Q: What does r²SCAN give for a Ga atom (bonded to 4 O; 3.61 Å from the defect) at an O vacancy (charge 0; the missing O was bonded to 3 Ga; nearest metals Ga at 1.5 Å, Ga at 1.7 Å, Ga at 1.9 Å, Ga at 3.6 Å and Ga at 3.6 Å) in amorphous In-Ga oxide (In:Ga = 1:5) (remark: not checked against measurements; a learned potential made the glass; with the core hole its sign may differ)?
A: The initial-state ΔBE(Ga 1s) vs. the Ga mean in the defect-free film is 0.07 eV and the change in the atom's initial-state Ga 1s binding energy on introducing the defect is 0.30 eV.

Task: estimate the GGA-PBEsol result for the band of the antisymmetric Zn-F stretch of F bonded to three Zn (mixed with the skeletal bend at Zn bonded to four F and O; skeletal bend at Zn bonded to two F and two O; 10 modes per cell) on fluorinated wurtzite ZnO(10-10), with 11.9 F per nm² (1.3 nm² cell).
Answer: mean length of the bonds involved in the stretch 2.019 Å

Q: What does r²SCAN give for Sc substituting for Hf neighboring W substituting for Hf in HfZrO₄ (Pc) (an ordered alloy, in its lowest form at each charge) (remark: not checked against measurements)?
A: The relaxation volume ΔV_rel of the 0 charge state is -3.6 Å³.

Q: What does rev-vdW-DF2 give for Al(CH₃)₃ on Mo(110) with 5.3 preadsorbed I atoms per nm² (1.12 nm² cell) (remark: this method missed its lab check on clean surfaces; an adsorbed state may be short-lived; it binds differently on the clean surface)?
A: The shift in adsorption energy vs. the clean surface (positive if weaker) is 1.39 eV.

Task: estimate the r2SCAN+rVV10 on r2SCAN geometries result for cleavage through a sheet of Si on N sites in the (100) plane of TiN (Fm-3m) (2.79 Si per nm² or 1 per 4 primitive cells of the plane, neutral cell, cut between atomic planes 2.12 Å apart, with Ti and N outermost on both sides) (remark: not checked against measurements).
Answer: change in unrelaxed cleavage energy per Si atom with respect to the pristine crystal -1.39 eV, critical stress σc for rigid cleavage, estimated at the r²SCAN peak-stress opening 28.2 GPa and relative change in maximum cleavage stress with respect to the pristine crystal, estimated at the separation where the r²SCAN traction peaks -17.0 %

Q: What does dielectric-dependent range-separated hybrid r2SCAN give for a lone Ni adatom on free-standing phosphorene-like (puckered) monolayer GeS?
A: The lowest-energy charge state for a mid-gap Fermi level is 0.00 e, the highest accessible stable charge state q is 1 e and the stable charge state, min. is -2 e.

Task: estimate the HISS result for O on C's site next to interstitial H in 4H-SiC (P63mc) (on the quasi-cubic site of C, net spin 0 μB at charge +1 and 1 μB at charge 0, in a metastable form at charge +1) (remark: such values missed their lab check).
Answer: vertical excitation energy from the defect level to the CBM, initial charge state 0 1.00 eV and vertical PL energy, valence band hole captured by the defect at q = 0 2.68 eV

Task: estimate the HSE result for Tc substituting for Sn in tetragonal rutile SnO₂ (in its lowest form at each charge) (remark: the supercell may bias an open shell's anisotropy; not checked against measurements).
Answer: ε(+1/0) − E_VBM at ΔV/V = -1.5% (hydrostatic) 1.571 eV, ε(+1/0) − E_VBM at ΔV/V = +1.5% (hydrostatic) 1.490 eV, thermodynamic transition level ε(+1/0) relative to the valence band maximum under -2% biaxial strain in the (001) plane 1.627 eV, thermodynamic transition level ε(+1/0) relative to the valence band maximum under +2% biaxial strain in the (001) plane 1.478 eV, thermodynamic transition level ε(+1/0) relative to the valence band maximum, uniaxial stress along [100] giving -1% strain 1.538 eV and thermodynamic transition level ε(+1/0) relative to the valence band maximum, uniaxial stress along [100] giving +1% strain 1.522 eV

Q: What does ωB97M-V//ωB97X-D3(BJ) give for the gas-phase dissociative ionization e⁻ + Hf(NMe2) → Hf + NMe2⁺ (rearranged) + 2 e⁻ (remark: not checked against measurements; an atom's spin-orbit lowering may be too small)?
A: The thermochemical threshold at 0 K is 9.63 eV.

Q: What does r2SCAN with HSE06 band edges give for vanadium substituting for Al in YAG (Y₃Al₅O₁₂) (on the 16a site with 6 O neighbours at a mean 1.92 Å, with the pure elements as reservoirs) (remark: not checked against measurements)?
A: The formation energy with the Fermi level at midgap is 1.69 eV and the defect charge state q (EF at midgap) is 1 e.

Q: What does r2SCAN+rVV10 give for the reaction O-H* + ZrCl4 → O-ZrCl3* + HCl (first ligand exchange) on hydroxylated α-Al2O3(0001), with 5.1 terminal OH and 5.1 bridging OH per nm² (1.37 nm² cell) (remark: not checked against measurements)?
A: The ΔE_rxn (separated reactants → separated products) is -0.63 eV, the ΔE_rxn from separated reactants to products still adsorbed on the surface is -1.02 eV and the ΔE_des (gaseous product) is 0.39 eV.

Q: What does rev-vdW-DF2//r2SCAN+rVV10 give for the reaction O(surface) + 1/2 S2(g) → S(surface) + 1/2 O2(g) on clean bixbyite Y₂O₃(111) with 0.5 O/nm² exchanged for S (1.94 nm² cell) (remark: not checked against measurements)?
A: The avg. reaction energy, zero to current coverage is 1.46 eV.

Task: estimate the LDA on r2SCAN+rVV10 geometries result for ferroelectric orthorhombic (Pca2_1) Hf₀.₅Zr₀.₅O₂(111) sandwiched between short-circuited Pt(111) electrodes (6 cation planes thick, ordered alloy, fcc Pt strained to fit the film, abrupt single-domain model, polarization counted from cubic fluorite, with 1 O removed for each outermost cation at its top interface) (remark: not checked against measurements; an electrode reconstructed; such voltages were far off in lab checks, mostly with the wrong sign).
Answer: built-in voltage (ΦBn,top − ΦBn,bottom)/q at D = 0 -0.81 V

Task: estimate the r2SCAN-D4//ωB97X-D3(BJ) result for the vapor-phase ligand metathesis of TiI₄ with Ga(CH₃)₃ giving Ti(CH₃)I₃ and Ga(CH₃)₂I (remark: not checked against measurements).
Answer: enthalpy of the singlet transition state for step 1 of 2 relative to the separated reactants at 298 K 13.6 kJ mol⁻¹

Task: estimate the r2SCAN+rVV10 result for one In adatom on freestanding perfect h-BN monolayer with the in-plane lattice expanded by 6% biaxially (remark: this method missed its lab check).
Answer: E_sheet + E_free atom − E_sheet+atom at the most stable site 0.38 eV, transition-state energy relative to the isolated atom, for passage through the sheet 6.01 eV, most favorable site energy measured from bulk indium 2.26 eV and energy change on moving one In atom from the bulk to the transition state for crossing the sheet 8.65 eV

Q: What does r2SCAN+rVV10 on rescaled r2SCAN geometries give for one Br atom captured by the Ta monovacancy in hexagonal TaN (P6̄2m) (the lowest of the inequivalent Ta sites, Br next to 6 N and 1 Ta, including the vacancy's formation, Br taken from Br2 gas, removed Ta referred to the pure element) (remark: not checked against measurements)?
A: The heat of solution without zero-point correction is 7.16 eV and the solution energy E_sol with r²SCAN ZPE is 7.19 eV.

Task: estimate the HSE result for a Si atom (bonded to 3 O at 1.62 to 1.65 Å and 1 Si at 2.49 Å; 1.3 Å from the defect's centre; 3.8 Å into the amorphous SiO2 from the interface) at an O vacancy (charge 0; 3.9 Å into the amorphous SiO2 from the interface) in a stack of SiO₂ on a 4H-SiC(112̄0) substrate (remark: one small model of the interface).
Answer: Si IAO charge (ground state) 1.42 e

Q: What does rev-vdW-DF2 give for SiCl₂OCH(CH₃)₂* → CH₃CH(CH₃)O* + SiCl₂* on Si/Ti-terminated Ti₅Si₃(0001) (remark: the program warned about an electronic state; the barrier may be too low, as DFT didn't follow the whole path)?
A: The O–Si distance in the transition state, breaking bond is 2.50 Å, the transition-state imaginary-mode wavenumber with immobile slab atoms, sign dropped is 121 cm⁻¹, the q_Bader(ads) at the TS is -1.10 e and the ΔE_ZPE‡ for the forward reaction is -0.04 eV.

Task: estimate the r2SCAN-D4/SMD//B3LYP-D4 result for HCl-mediated Hf–O bond scission in the HfO₂ model cluster Hf(OH)F₂-OHf(OH)₃ in water (3 further explicit waters, etchant at 1 mol/L, its parts already together, a path on which the metal first binds the new group) (remark: this method missed its lab check; the change with temperature is unreliable; the metal has fewer neighbors than in many solids, so may react far more easily than its film; the metal may hold too few waters; ωB97M-V's barriers on metals are below measured ones; forms with a further bridge, which can be much lower, were left out).
Answer: per-bond log10 TST rate (rate in s⁻¹) for 1 M preassociated etchant at T = 80 °C 3.7

Task: estimate the rev-vdW-DF2 with HSE06 band edges result for a Li interstitial in zinc blende GaP (F4̄3m) (with the pure elements as reservoirs) (remark: a lower state may be missing; not checked against measurements).
Answer: formation energy with the Fermi level at midgap 0.00 eV and defect charge state q (EF at midgap) 1 e

Task: estimate the HSE06 on r2SCAN geometries result for an In atom (bonded to 5 O and 1 H; to 6 O without the defect; 2.30 Å from the defect) at an O vacancy holding one H (charge +1; as H on metal; the missing O was bonded to 4 In; nearest metals In at 2.0 Å, In at 2.2 Å, In at 2.3 Å, In at 2.6 Å and In at 3.6 Å) in non-crystalline In-Ga oxide of metal composition In:Ga = 2:1 (remark: such values missed their lab check, which had only other elements; a learned potential made the glass).
Answer: ¹¹⁵In quadrupolar coupling constant C_Q 166 MHz

Q: What does r2SCAN on r2SCAN+rVV10 geometries give for a surface Al atom (bonded to 3 N, and to F of the adsorbate; level with the adsorbate-free surface's top heavy atom; one of 2 alike) beside reacted XeF2 (split into Xe (on Al) and 2 × F (on Al)) on AlN(101̄0) (clean surface) (coverage 1.08 per nm²) (remark: other products may be lower; less sure, as electrons probably drifted into a level that the hole pulls down)?
A: The Bader charge of Al with the core hole (hole charge included) is 2.81 e.

Task: estimate the ωB97X-D3(BJ) result for the vapor-phase ligand metathesis of MoO₂Br₂ with Ga(CH₃)₃ giving MoO₂(CH₃)Br and Ga(CH₃)₂Br.
Answer: ΔS‡(298 K, 1 bar) relative to separated reactants on the singlet surface -186.7 J/(mol K) and ΔE_ZPE (singlet TS minus separated reactants) 5.7 kJ mol⁻¹

Task: estimate the transition-state theory on r2SCAN+rVV10 with PBEsol's prefactor result for a single O adatom on Rh(110) (remark: this method missed its lab check on barriers; the slab's magnetism may be an artefact).
Answer: jump rate per path along the easiest diffusion direction at 25 °C 5000 s⁻¹, jump rate per path along the easiest diffusion direction at 100 °C 350000 s⁻¹, jump rate per path along the easiest diffusion direction at 250 °C 4.6e+07 s⁻¹ and jump rate per path along the easiest diffusion direction at 400 °C 6.9e+08 s⁻¹